r2SCAN on r2SCAN+rVV10 geometries gives a C atom (bonded to H, N and 2 C; one of 2 alike) of intact adsorbed SiH3(NiPr2) on Ru(0001), with a quarter layer of O in hcp hollows (2×2) (coverage 0.99 per nm²) (remark: at best metastable, as a reacted form is lower) a Bader charge of C (ground state) of 0.39 e.